DFT results

Q: What does DFT-PBE give for corundum-type Ti2O3?
A: The heat of formation is -2.91 eV per atom.
As measured, Ti2O3 (R-3c) has a formation enthalpy of -1520.9 kJ/mol (β, 298 K).

Q: What does DFT-r2SCAN give for Na3LiFe4Se8 (P1) (remark: doubtful: it includes the strain energy of another functional's geometry)?
A: The heat of formation is -0.77 eV per atom.

Q: What does DFT-PBEsol give for Cr3MnSe4 (P2/m, #10) (remark: not the ground state)?
A: The heat of formation is -0.27 eV per atom.

Task: estimate the MACE-MPA-0 (machine-learned potential) result for InYAl4N6 (Cm, #8).
Answer: heat of formation -1.11 eV per atom

Q: What does DFT-PBE give for MgCdZn2O4 (Pmm2, #25)?
A: The heat of formation is -1.54 eV per atom.

Task: estimate the rVV10 result for VPtS2Se2 (C2/m).
Answer: heat of formation -0.52 eV per atom

Task: estimate the MACE-MPA-0 (machine-learned potential) result for VTa2C3 (P-3m1, #164).
Answer: heat of formation -0.55 eV per atom

Task: estimate the DFT-r2SCAN result for NaPt3Al (P6/mmm, #191).
Answer: heat of formation -0.66 eV per atom

Q: What does DFT-PBE give for In5As3Sb2 (R3m, #160)?
A: The heat of formation is -0.17 eV per atom.

Task: estimate the DFT-PBE result for Al5P4As (R3m, #160).
Answer: heat of formation -0.60 eV per atom

Q: What does MACE-MPA-0 (machine-learned potential) give for AuSbTe2 (R-3m, #166)?
A: The heat of formation is -0.09 eV per atom.

Q: What does DFT-PBEsol give for ScInN2 (P4/mmm)?
A: The heat of formation is -0.89 eV per atom.